Formula; System; Functional; Remark; Solute-induced increase in specific grain boundary resistance [fΩ m²]; RA [fΩ m²]; Average probability of electron reflection [%]; Specific Landauer conductance (per unit area) [×10¹⁵ S/m²]
Σ17 (530)[001] symmetric tilt boundary in bcc molybdenum containing nitrogen impurities; interstitially segregated, 1.15 solute atoms per square nanometre; LAK + Landauer transport; "the same calculation in r2SCAN missed its lab check on pure metals' clean boundaries; may not be converged"; 0.036; 0.972; 52.9; 0.5440